Calculated properties

Crystal & Symmetry & Functional & Result \\
\hline
IrBeP & P213, no. 198 & r²SCAN & volume 13.4 Å³ per atom \\
lithium aluminum disulfide & I-42d, no. 122 & HSE06 & energy of formation -1.43 eV per atom \\